GGA-PBEsol predicts that Sr2NiPdS4 (C2/m) has an enthalpy of formation of -1.22 eV atom⁻¹.
GGA-PBEsol predicts that HfZrSiP (P-6m2) has a mean density of states in a window of roughly ±0.2 eV centred on E_F of 0.658 states/eV per atom.